InGaZnO4 in a low-density amorphous state at 4.75 g/cm³, In atom (neighbours O at 2.02, 2.07, 2.12, 2.19 and 2.35 Å; nearest metal Zn at 3.11 Å; 3.92 Å from the defect) at an O vacancy (charge +1; the missing O was bonded to 1 In, 2 Ga and 1 Zn; nearest metals Ga at 1.9 Å, Ga at 2.1 Å, In at 2.3 Å, Zn at 2.5 Å and Ga at 2.9 Å); LAK on r2SCAN geometries (remark: not checked against measurements; a learned potential made the glass; the isotropic part lacks core polarization; this form is never the stable one in HSE06); isotropic part of the ¹¹⁵In hyperfine tensor: 124 MHz; smallest-magnitude eigenvalue of the In-115 hyperfine matrix: 122 MHz; principal ¹¹⁵In hyperfine coupling constant of intermediate magnitude: 123 MHz; strongest principal hyperfine coupling to the indium-115 nucleus: 126 MHz